Computed values

| Crystal | Symmetry | System | Functional | Remark | Result |
|---|---|---|---|---|---|
| NH2/Mo(110) with 1.7 preadsorbed C6H5C2H5 per nm² | - | 1.75 nm² cell, PhEt: ethylbenzene | optB88-vdW//rev-vdW-DF2 | the same calculation in rev-vdW-DF2 missed its lab check on clean surfaces; the search may have missed a lower arrangement of the layer | reaction energy of formation from gaseous NH3 and gaseous H2 -1.15 eV |
| CCCCC(a) → CCC(a) + C2(a), CoSi(100), Co/Si termination | - | - | harmonic transition-state theory on rev-vdW-DF2 | this method missed its lab check on barriers | log₁₀ of the forward rate constant kf (s⁻¹) at 200 °C 2.7; log₁₀ of the forward rate constant kf (s⁻¹) at 300 °C 4.5; log₁₀ of the forward rate constant kf (s⁻¹) at 400 °C 5.8; log₁₀(k_−1/s⁻¹), reverse step, per site with θ = 1 for each reacting adsorbate, T = 300 °C 3.8 |
| CHCHCHCHC* → CHCHCHC* + CH* on TiSi(210) (Si-term., b < c < a) | - | - | r2SCAN+rVV10//rev-vdW-DF2 | the same calculation in rev-vdW-DF2 missed its lab check; the barrier may be too low, as DFT didn't follow the whole path | energy barrier for the surface reaction from the adsorbed initial state 1.23 eV |
| In-Ga-Zn oxide (amorphous, 2:1:1 metal atomic ratio) | - | O atom (bonded to 2 In, 1 Ga and 1 Zn; 3.59 Å from the defect) at an O vacancy holding two H (charge 0; as two H on metals; the missing O was bonded to 3 In and 1 Zn; nearest metals In at 2.0 Å, In at 2.2 Å, In at 2.3 Å, Zn at 3.1 Å and Ga at 3.6 Å) | DFT-r2SCAN | such values missed their lab check; a learned potential made the glass | oxygen-17 quadrupolar coupling C_Q -1.22 MHz; EFG tensor asymmetry 0.69 |
| dissociation of adsorbed RhCl(PF3)2 into adsorbed Rh(PF3)2 and Cl on Si-precovered Rh(111) (10.2 Si atoms per nm²) | - | surface cell area 1.57 nm² | harmonic transition-state theory on r2SCAN+rVV10//rev-vdW-DF2 | the same calculation in rev-vdW-DF2 missed its lab check on clean surfaces' barriers; an adsorbed state may be short-lived; it may split as it lands; no saddle, as the path falls straight to the products; the slab's lower magnetic state isn't used; may be too fast, as any rise to the separated fragments isn't counted | log₁₀ of the forward rate constant kf (s⁻¹) at 200 °C 10.6; log₁₀ of the forward rate constant kf (s⁻¹) at 300 °C 10.9; log₁₀ of the forward rate constant kf (s⁻¹) at 400 °C 11.1 |
| cleavage of the Si-N bond in Si(NHSiH3)2F-NHSiH3 (Si3N4 cluster model) by aqueous F⁻ in the presence of NH4⁺ | - | extra explicit H2O: 3, etchant: 1 mol/L, preassociated, mechanism: associative | r2SCAN-D4/SMD//B3LYP-D4 | this method missed its lab check; the change with temperature is unreliable; ωB97M-V's Si-N barriers are far below those from measured etch rates | log10 of the Eyring rate constant per bond (s⁻¹) at 80 °C and 1 M preassociated etchant 5.5 |
| one Fe atom on free-standing pristine hexagonal bilayer SiO2 | - | - | HSE06+rVV10 on r2SCAN+rVV10 geometries | the same calculation in r2SCAN+rVV10 missed its lab check | E_sheet + E_free atom − E_sheet+atom at the most stable site -0.04 eV; energy at the penetration transition state, referenced to the free atom 0.61 eV |
| monoclinic HfO2 | P21/c | As on Hf's site, charge 0, spin 1/2, about C1 symmetry, nucleus: Hf with 7 O at 2.03 to 2.24 Å, 3.69 Å from the atom with the most spin | DD-PBE0 on HSE06 geometries | this charge is never the stable one; the isotropic part lacks core polarization | A_iso(¹⁷⁷Hf) 12.2 MHz; ¹⁷⁷Hf anisotropic hyperfine parameter b (A∥ = a + 2b) 1.56 MHz |
| (111)-oriented bixbyite-phase In2O3 with HBr adsorbed on its previously bare surface at an areal density of 0.6 nm⁻² | - | 1.78 nm² surface cell | HSE06//r2SCAN+rVV10 | - | VBM of the upper half of the slab vs. vacuum -7.30 eV; CBM of the slab's upper half vs. vacuum -4.76 eV |
| gaseous LaCl2(NCO) | - | name: dichloro(isocyanato)lanthanum | binary-encounter-Bethe (BEB) theory on Hartree-Fock orbitals with an ωB97M-V threshold | not checked against measurements; Hartree-Fock's electronic state may differ from DFT's | ⟨σ_ion v⟩ for Maxwellian electrons at kT_e = 2 eV 2.5e-16 m³/s; ⟨σ_ion v⟩ for Maxwellian electrons at kT_e = 3 eV 2.5e-15 m³/s; ⟨σ_ion v⟩ for Maxwellian electrons at kT_e = 5 eV 1.8e-14 m³/s; ⟨σ_ion v⟩ for Maxwellian electrons at kT_e = 10 eV 9.9e-14 m³/s |
| bare W(110) surface | - | Mo(CO)6 adsorbed on a full inhibitor layer of aniline (bound by aniline → C6H6N* + ½ H2; 2.0 per nm²), 1.48 nm² supercell | transition-state theory on optB88-vdW//r2SCAN+rVV10 | not checked against measurements; with estimated vibrations | log10(k_des/s⁻¹) for molecular desorption at 150 °C 11.2; log10(k_des/s⁻¹) for molecular desorption at 250 °C 12.8 |
| zinc blende InP | - | scandium incorporated on the indium sublattice, uncharged defects at 1E20/cm3, 300 K, relaxation-time approx. | r2SCAN + T-matrix and Boltzmann transport | this method missed its lab check | phonon frequency f_50 at 50% of the accumulated κph 1.2 THz; mean free path below which phonons carry 50% of the heat 400 nm |
| gas-phase ion-pair formation e⁻ + RuMe(CO)2 → RuMe(CO)⁻ + CO⁺ + e⁻ | - | - | CCSD(T)//ωB97X-D3(BJ) | not checked against measurements; a ground state's spin is unsure | 0 K thermochemical limit for the reaction 14.34 eV |
| non-crystalline In-Zn oxide of metal composition In:Zn = 5:1 | - | In atom (with a share of the trapped electrons; neighbours O at 2.12, 2.15, 2.22 and 2.23 Å; nearest metal In at 3.11 Å; 2.85 Å from the defect) at interstitial H (charge -1; as a hydroxyl; nearest metals In at 2.6 Å, In at 2.7 Å, In at 2.8 Å, In at 2.9 Å and In at 2.9 Å) | HSE06 on r2SCAN geometries | such values missed their lab check, which had only other elements; a learned potential made the glass; it may ionize in a larger cell; metals trap two of the electrons, and in HSE06 such forms are almost never as stable as charge +1; includes a lasting rearrangement of the glass | C_Q (e²qQ/h) of ¹¹⁵In 208 MHz; EFG tensor asymmetry 0.76 |
| the gas-phase dissociative electron attachment e⁻ + WHCl2 → WHCl + Cl⁻ | - | - | CCSD(T)//ωB97X-D3(BJ) | not checked against measurements | 0 K thermochemical limit for the reaction 0.95 eV |
| H_i near the a-ZrO2/a-Al2O3 interface | - | distance to interface 1 = 2.2 Å, in a-Al2O3, CN(O) = 1 at q = +1, CN(Al) = 1 at q = -1 | DFT-HSE06 | one site in one model; the H stays a proton, with its electrons on the stack's own atoms; this method missed its lab check | Fermi-contact term A_iso for Zr-91, atom of highest spin density, q = 0 41.0 MHz |